DFT results

- NdPtSn (space group Pnma): r2SCAN λ at the reflectance dip 400 nm, minimum reflectance of the dip 39 %
- Cu₆Zn₅Al (space group Cmmm): r2SCAN λ at the reflectance dip 550 nm, minimum reflectance of the dip 26 %
- ScFePd₆ (space group P4/mmm): r2SCAN λ at the reflectance dip 630 nm, minimum reflectance of the dip 50 %
- Ca₂ZnSi₃ (space group Imm2): r2SCAN λ at the reflectance dip 540 nm, minimum reflectance of the dip 37 %